Fe7Ga3 (C2/m) | LDA | calculated band gap: 0.0 eV
Zr2Rh25 (Immm), near configuration | LDA | density of states within about 0.4 eV of the Fermi level: 1.276 states/eV per atom
Ba3Ir4Ge4 (I-42m), Co on the Ir site, 1 of 12 replaced | HSE06 | density of states within about 0.4 eV of the Fermi level: 0.451 states/eV per atom
FeCoSi (Pnma), (010) face, 7.4 Å thick film | r2SCAN | net moment: 1.2 μB per atom